Simulation summary

With vdW-DF3-opt2, we obtain for Ru2PtNi (Cmmm) (+2.4% biaxial strain in the (100) plane) a density of states within about 0.2 eV of the Fermi energy of 1.572 states/eV per atom, a ⟨v_F⟩ of 3.353 10⁵ m/s, an energy relative to the unstrained structure of 19.67 meV per atom and a mean in-plane normal stress in the tension-positive convention of 9.868 GPa.
Calculations on TiVInC (P63mc) with r2SCAN yield a density of states within about 0.2 eV of the Fermi energy of 0.600 states/eV per atom.